DFT results

Compound	Symmetry	Case	Functional	Remark	Result
the bcc Mo(110) / 12.5 H atoms per nm² / bcc Mo(110) junction	-	listed from the bottom up, close-packed rows parallel	r2SCAN	an idealized interface	mean Bader charge of the interlayer's H atoms -0.44 e; shortest H-Mo distance 1.83 Å
HfSiO4	I41/amd	vacancy of O next to a vacancy of O, charge -1, spin 1/2, about C1 symmetry, nucleus: Hf with 7 O at 2.11 to 2.28 Å, 3.49 Å from the atom with the most spin	DD-PBE0 on HSE06 geometries	hardly checked against measurements for such a metal; this charge is never the stable one; the orbital term is left out, and may be large; the isotropic part lacks core polarization	isotropic ¹⁷⁷Hf hyperfine coupling a 44.0 MHz; axial ¹⁷⁷Hf hyperfine coupling b (A∥ = a + 2b) 5.01 MHz
W (wolfram)	Im3̄m	one-dimensional strain normal to (100), laterally clamped	r2SCAN	-	true tensile stress (at 1.2% tensile strain) 6.55 GPa; true tensile stress (at 3% tensile strain) 15.3 GPa; true tensile stress (at 6% tensile strain) 27.2 GPa; true tensile stress (at 9% tensile strain) 36.5 GPa; true tensile stress (at 12% tensile strain) 43.4 GPa; true tensile stress (at 15% tensile strain) 47.8 GPa
a-Al₂O₃ slab with 7.2 surface OH per nm²	-	reaction O-H* + MoO2Cl2 → O-MoO2Cl* + HCl at a full inhibitor layer of hexamethyldisilazane (bound by SiMe3(NHSiMe3) + H* → SiC3H9* + SiC3H11N; 2.7 per nm²), less one molecule per cell,, supercell area of 1.11 nm²	r2SCAN+rVV10	one patch of a glass that a learned potential made; the slab has a lower form	Bader charge of the reacting O atom at the transition state -1.33 e; Bader charge of the reacting H atom at the transition state 0.49 e; Bader charge of the reacting Mo atom at the transition state 2.56 e; Bader charge of the reacting Cl atom at the transition state -0.53 e